r²SCAN gives the 193Ir Mössbauer spectrum of Y2IrCu3Ge4 in P-4m2 an Ir Mössbauer isomer shift with respect to iridium metal of -0.08 mm/s.

r²SCAN gives the 193Ir Mössbauer spectrum of K2IrAgH6 in P-3m1 an Ir Mössbauer isomer shift with respect to iridium metal of 0.09 mm/s.

r²SCAN predicts that 193Ir Mössbauer spectroscopy of RhIrSe6 in P-1 has an Ir Mössbauer isomer shift with respect to iridium metal of -0.75 mm/s.

r²SCAN predicts that 193Ir Mössbauer spectroscopy of Sc6IrGe2 in P-62m has an Ir Mössbauer isomer shift with respect to iridium metal of 2.58 mm/s.

r²SCAN+rVV10 predicts that 193Ir Mössbauer spectroscopy of IrBrCl3 in Cc has an Ir Mössbauer isomer shift with respect to iridium metal of -1.13 mm/s.

r²SCAN predicts that 193Ir Mössbauer spectroscopy of TlAlIrO6 in P-31c has an Ir Mössbauer isomer shift with respect to iridium metal of 0.85 mm/s.

r²SCAN predicts that 193Ir Mössbauer spectroscopy of AgMnIrO6 in P-31c has an Ir Mössbauer isomer shift with respect to iridium metal of 0.89 mm/s.

r²SCAN gives 193Ir Mössbauer spectroscopy of CsPuIrO6 in C2/m an Ir Mössbauer isomer shift with respect to iridium metal of 0.38 mm/s.

r²SCAN predicts that 193Ir Mössbauer spectroscopy of FeRh2Ir in Cmmm has an Ir Mössbauer isomer shift with respect to iridium metal of 0.77 mm/s.

r²SCAN predicts that 193Ir Mössbauer spectroscopy of Ba2IrCu in Amm2 has an Ir Mössbauer isomer shift with respect to iridium metal of 1.74 mm/s.

r²SCAN predicts that 193Ir Mössbauer spectroscopy of Hf3Ni2IrGa3 in P-62m has an Ir Mössbauer isomer shift with respect to iridium metal of 0.71 mm/s.

r²SCAN predicts that 193Ir Mössbauer spectroscopy of LiMg2Ir in Fm-3m has an Ir Mössbauer isomer shift with respect to iridium metal of 1.03 mm/s and a QS(Ir) of 0.00 mm/s.

r²SCAN gives 193Ir Mössbauer spectroscopy of BiSnIrO6 in P-31c an Ir Mössbauer isomer shift with respect to iridium metal of -0.18 mm/s.

r²SCAN gives the 193Ir Mössbauer spectrum of Fe6Ni5Ir in Cmmm an Ir Mössbauer isomer shift with respect to iridium metal of 0.83 mm/s.

r²SCAN gives 193Ir Mössbauer spectroscopy of BaMgIr in P4/nmm an Ir Mössbauer isomer shift with respect to iridium metal of 1.77 mm/s.

r²SCAN gives the 193Ir Mössbauer spectrum of Fe5RhIr2 in I4/mmm an Ir Mössbauer isomer shift with respect to iridium metal of 0.33 mm/s.